First-principles data

CaYZn10 in Pmmm, Li_Zn center (site 2 of 5), 1/20 substitution / PBEsol / density of states within about 0.4 eV of the Fermi energy 0.333 states/eV per atom